Computed values

CoSi [P2_13], Ir_Si by RPBE (remark: it's magnetic in only some functionals) -> Ir defect site moment along the supercell's total magnetic moment 0.00 Bohr magnetons